Computed values

With optB88-vdW, we obtain for Ca2LaTaO6 (R-3) (remark: doubtful: it includes the strain energy of another functional's geometry) an enthalpy of formation of -3.49 eV atom⁻¹. Calculations on MoNbAl2 (P4/mmm) with PET-OMAD-S (machine-learned potential) yield a lowest ω_opt(Γ) (< 0 if imaginary) of 192.0 1/cm. Calculations on Ga2AlSb3 (Cm) with MACE-MPA-0 (machine-learned potential) yield an enthalpy of formation of -0.17 eV atom⁻¹. With r²SCAN, we obtain for InGaPSb (Pmm2) (remark: without LO-TO splitting) a top zone-centre optical mode of 318 1/cm.